parallel bilayer of H-WTe2 on HfS2 in AbC BcB stacking, sites labeled bottom to top, uppercase for anions and lowercase for cations, strained to the same lattice parameter by optB86b-vdW (remark: not checked against measurements; rough, as the gap is nearly or fully closed; sensitive to the choice of valence shells) → energy relative to AbC AbA stacking 10.27 meV per unit cell, vertical separation between the closest atomic planes of neighboring layers 3.251 Å